First-principles data

formula, space group, functional, average volume per atom [Å³/atom]
ZnGa2O2, "Pbca, #61", r²SCAN, 16.3
LaHfO2(AsO4), "P-1, #2", r2SCAN+rVV10, 13.3
VWN3, "Pmc2_1, #26", r²SCAN, 9.7
Mo3NH2, "P-6m2, #187", r²SCAN, 9.1
Na6WO6, "R-3, #148", r²SCAN, 12.8
Hf2Mn3Al, "P6_3/mmc, #194", r²SCAN, 16.2
ZrPdB, Pmmm, r²SCAN, 13.7
AgIn2AsTe2, "I-4m2, #119", r2SCAN+rVV10, 31.6